First-principles data

* intermetallic TaW₂Mo (P2/m), +2% uniaxial strain along [010], other dimensions held: EAM (force field) strain energy 8.541 meV/atom, uniaxial normal stress (compression negative) 8.262 GPa
* SiSn (Imm2), +2.4% biaxial strain in the (001) plane: DFT-PBEsol strain energy 8.994 meV/atom, mean biaxial stress (tension positive) 2.173 GPa
* W₂MoSi₆ (tungsten molybdenum silicide) (C222), -0.75% biaxial strain in the (001) plane: MACE-MPA-0 (machine-learned potential) strain energy 2.598 meV/atom, mean biaxial stress (tension positive) -4.203 GPa
* Cr₃Ru₃P₂ (chromium ruthenium phosphide) (Pm), +2% biaxial strain in the (010) plane, other dimensions held: DFT-PBEsol (remark: doubtful) strain energy 18.16 meV/atom